Q: What does LDA give for NaH (Fm-3m, cubic) (+2% biaxial strain in the (001) plane, other dimensions held)?
A: The computed smallest direct gap is 4.424 eV.